[r2SCAN-D4//ωB97X-D3(BJ)] gaseous BBr, name: boron monobromide: adiabatic ionization energy = 9.31 eV
[r2SCAN] non-crystalline In–Ga–Zn oxide with [In]:[Ga]:[Zn] = 2:3:1, O atom (bonded to 1 In and 2 Ga at 1.84 to 2.27 Å), quenched structure 1, no defects (remark: such values missed their lab check; a learned potential made the glass): quadrupole coupling C_Q of ¹⁷O = 4.29 MHz, field-gradient asymmetry η = 0.63
[HSE06 ΔSCF on r2SCAN+rVV10 geometries] hydroxyl-terminated α-Al2O3(0001) at a bridging OH coverage of 15.3 nm⁻², surface O atom (bonded to Al, and to Si of the adsorbate; accepting an H bond from O; 0.3 Å above the adsorbate-free surface's top heavy atom) beside the adsorbed product of the step O-H* + SiCl4 → O-SiCl3* + HCl, adsorbed at an areal density of 0.73/nm² (remark: its lab check passed, but had no case like this; the product may have lower forms): core-level O 1s binding energy (from the vacuum level of the adsorbate-free surface, calibrated to one measured line) = 535.44 eV, core-level O 1s binding-energy shift (relative to the substrate's own line) = 1.28 eV
[HSE06] HfO2 (Pca21), interstitial Ag (remark: this charge state isn't settled): distance from the Ag atom to its nearest neighbour, O (charge -3) = 2.31 Å